Compound & Symmetry & Case & experimental value & Method & Remark & Result \\
\hline
(01$\bar{1}$2)-oriented V$_2$InCs$_3$O$_8$ surface & P$\bar{3}$m1 & - & - & DFT (r2SCAN) & - & surface energy per unit area 0.4 J/m^2 \\
Os$_2$SrO$_6$ & P$\bar{3}$1m & temperature: 300, grain: 50 & - & DFT (r2SCAN) & - & 4-phonon to total scattering rate ratio for heat-carrying modes (phonon BTE, r2SCAN, 300 K) 5.9 %; phonon MFP at 50% of cumulative κ$_L$ at 300 K from the Boltzmann transport equation with r2SCAN 27.6 nm; r2SCAN lattice thermal conductivity for 50 nm grains normalized to the bulk value at 300 K 60 % \\
Ti$_2$MnNi$_5$O$_{12}$ & R3 & - & - & r2SCAN+U & - & computed energy gap 1.2 eV \\
Pb3CrO6 & P-1 & (100) surface, no spin & - & DFT (r2SCAN) & - & surface energy per unit area 0.3 J/m^2 \\
(111)-oriented SnAlTa$_6$ surface & Pm$\bar{3}$ & - & - & DFT (PBEsol) & - & surface energy per unit area 2.1 J/m^2 \\
BeTi$_3$B$_4$C & P$\bar{6}$m2 & - & - & DFT (r2SCAN) & - & net magnetization 0.0 μB per atom \\
CuNiMoNb$_5$B$_6$ & Cm & - & - & DFT (r2SCAN) & - & E$_f$ -0.7 eV per atom \\
Ti$_2$O$_3$ & Pbca & - & Ti2O3 (corundum type, R-3c): density = 4.58 g/cm³ (298 K) & r2SCAN+U & - & crystallographic density D$_x$ 4.47 g/cm^3; decomposition energy ΔE$_d$ (compound minus competing phases) 23 meV per atom \\
Zr$_4$Si$_7$ & P$\bar{4}$m2 & - & - & DFT (r2SCAN) & - & average volume per atom 17 Å^3/atom \\
Mg6Cu2Zn & Immm & - & - & DFT (r2SCAN) & - & shear modulus μ 23 GPa; modulus of elasticity 59 GPa \\
Sc$_5$CN$_4$ & I4/m & - & - & linear response in r2SCAN & - & EPC constant λ 0.21 \\
WY$_2$N$_4$ & Pnma & - & - & a learned potential, quasi-harmonic to first order, on a structure that the potential relaxed and DFT didn't & - & MLIP-predicted CLTE at T = 300 K, averaged over the three axes 5.3 ×10⁻⁶ K⁻¹; average linear CTE (300–1000 K, MLIP) 6.3 ×10⁻⁶ K⁻¹; thermodynamic Grüneisen parameter at 300 K computed with a machine-learned interatomic potential 1.03; MLIP-predicted isochoric thermal pressure coefficient at 300 K 2.09 MPa/K; a-axis CTE at 300 K (MLIP) 3.8 ×10⁻⁶ K⁻¹; linear thermal expansion coefficient along the b axis at 300 K from a machine-learned potential 5.7 ×10⁻⁶ K⁻¹ \\
Zn$_2$MgO$_3$ & Imm2 & - & - & hybrid DFT (HSE06) & - & E$_f$ -1.9 eV per atom \\
GaP & Pnnm & temperature: 300, bands: hse06, carriers: holes, doping: 19 & GaP (phase not stated): band gap = 2.26 eV (near room temperature) & derived from HSE06 and from r2SCAN's bands fitted to HSE06's (with spin-orbit coupling) & - & computed E$_g$ (with SOC) 2.13 eV \\
(001)-oriented ScBaSb surface & P4/nmm & - & - & r2SCAN+rVV10 & - & surface energy per unit area 0.3 J/m^2 \\
AlRuSbS2 & Pca21 & - & - & r2SCAN+rVV10 & - & crystallographic density D$_x$ 5.63 g/cm^3; decomposition energy ΔE$_d$ (compound minus competing phases) 161 meV per atom; crystal binding energy relative to isolated atoms 4.56 eV per atom \\
HgBi$_3$Ba$_4$O$_{12}$ & P4/m & - & - & r2SCAN+rVV10 & - & crystallographic density D$_x$ 8.19 g/cm^3; decomposition energy ΔE$_d$ (compound minus competing phases) -28 meV per atom; crystal binding energy relative to isolated atoms 4.52 eV per atom \\
ScTeI & Pmmn & - & - & hybrid DFT (HSE06) & - & computed lowest direct bandgap 1.37 eV; computed E$_g$ (with SOC) 1.09 eV \\
HfThN$_2$ & R$\bar{3}$m & - & - & DFT (PBEsol) & - & average volume per atom 14 Å^3/atom \\
Al$_5$Zn$_3$Ca$_2$ & Ibam & - & - & DFT (r2SCAN) & - & bulk modulus 66 GPa \\
Bi$_2$SnCd & P$\bar{4}$m2 & - & - & r2SCAN+rVV10 & - & net magnetization 0.0 μB per atom \\
Al$_2$CuGeSiAs$_5$ & C2 & - & - & hybrid DFT (HSE06) & - & computed energy gap 1.3 eV \\
alpha-MgH2 & P42/mnm & - & density = 1.45 g/cm³ (tetragonal, 298 K), cohesive energy = 658.3 kJ/mol (enthalpy of atomisation at 298 K) & DFT (r2SCAN) & - & crystallographic density D$_x$ 1.45 g/cm^3; decomposition energy ΔE$_d$ (compound minus competing phases) -265 meV per atom; crystal binding energy relative to isolated atoms 2.39 eV per atom \\
P2Te2S & R-3m & (01-15) surface & - & r2SCAN+rVV10 & perhaps lowered by a distortion & surface energy per unit area 0.2 J/m^2 \\
InAsS3 & Pnma & carriers: electrons & - & hybrid DFT (HSE06) & - & min[E$_{CB2}$(k) − E$_{CB1}$(k)] for k near the CBM (HSE06, up to 5 eV) 0.05 eV; limited density-of-states mass m$_d$ for electrons with the HSE06 hybrid functional 1.15 m_0 \\
SnPt$_2$O$_6$ & P2$_1$/c & - & - & hybrid DFT (HSE06) & - & computed lowest direct bandgap 2.15 eV; crystallographic density D$_x$ 10.06 g/cm^3; decomposition energy ΔE$_d$ (compound minus competing phases) 6 meV per atom \\
La2NiGe6 & Cmce & - & - & DFT (r2SCAN) & - & bulk modulus 87 GPa \\
Sc$_4$Ag$_3$La$_3$Ge$_6$O$_{24}$ & I4$_1$22 & - & - & DFT (r2SCAN) & - & net magnetization 0.0 μB per atom \\
SnBiSe$_2$ & P4/mmm & - & - & r2SCAN+rVV10 & - & E$_f$ -0.3 eV per atom \\
TiZr$_2$Lu$_5$N$_8$ & C2/m & wavelength: 555, thickness: 200 & - & DFT (PBEsol) & - & smallest eigenvalue of the plasma frequency tensor 5.36 eV; principal plasma energy ratio ħω_p,mid/ħω_p,max 1; width of the transparency window above the lowest plasmon 0.00 eV; reflectivity at 555 nm 23 %; plasmonic quality factor −ε$_1$/ε$_2$ at 555 nm 0.00; L* 53 \\
(110)-oriented ordered In$_{0.8}$Ga$_{0.2}$N surface & Cmc2$_1$ & - & - & r2SCAN+rVV10 & - & surface energy per unit area 1.8 J/m^2 \\
Ga$_4$As$_2$S$_3$ & Cmc2$_1$ & - & - & hybrid DFT (HSE06) & - & computed lowest direct bandgap 2.76 eV \\